Calculated properties

Na2ZrS3 in C2/m, #12, (131)-oriented surface | DFT-r2SCAN | E_surf: 0.4 J/m²
TcCo2Al4 in R-3m, #166 | DFT-r2SCAN | magnetization M: 0.0 μB/atom
Sr3Ga2O6 in I4/mmm, #139 | HSEsol | theoretical smallest direct band-gap energy Eg,dir: 3.66 eV | theoretical band gap including spin-orbit coupling: 2.92 eV | calculated density: 5.70 g/cm³ | formation energy with respect to competing phases: 13 meV atom⁻¹
Ti4AlCO2 in P6_3/mmc, #194, (0001)-oriented surface | DFT-r2SCAN | E_surf: 1.9 J/m²
PbAs2O4 in P2_1/c, #14 | DFT-HSE06 | theoretical smallest direct band-gap energy Eg,dir: 3.97 eV
Zr2Ge in I4/mcm, (110) surface | DFT (LDA) | E_surf: 2.4 J/m²
TaNbO4 in C2/m, #12 | QSGW | theoretical electronic band gap: 1.5 eV
LaIr5Si2 in Immm, (103) surface | DFT-r2SCAN | E_surf: 1.8 J/m²
ScHf4N4 in I4/m, #87 | DFT-r2SCAN | shear modulus: 140 GPa | Young modulus: 347 GPa
Y2Mo4O15 in P2_1/c, #14 | DFT-HSE06 | theoretical smallest direct band-gap energy Eg,dir: 4.86 eV
ZnBeO2 in I-42d | DFT-r2SCAN | depth of the hole polaron level: 0.95 eV | self-trapping energy for holes: 0.22 eV
SrGe2 in Pnma, #62 | r2SCAN+rVV10 | calculated density: 4.85 g/cm³ | formation energy with respect to competing phases: 24 meV atom⁻¹ | E_coh per atom: 3.93 eV per atom
Ho2Ni2Bi in Cmmm, #65 | DFT-r2SCAN (remark: 4f moments left out) | magnetization M: 0.0 μB/atom
ScRh3P in I4mm, #107, (112)-oriented surface | the study of adsorption in HSE06+D4 (starting from r2SCAN's structures) (remark: on one of two sides that nearly tie) | HSE06+D4 adsorption energy of hydrogen: -0.95 eV
Pb8PdSn7Te16 in Cm, (021) surface | DFT-r2SCAN | E_surf: 0.2 J/m²
CoIr in P-6m2, #187, (0001)-oriented surface | RPBE | RPBE adsorption energy of C: 1.849 eV | RPBE adsorption energy of CH3: 0.55 eV | RPBE-calculated ΔE_ads(C) − ΔE_ads(CH3): 1.30 eV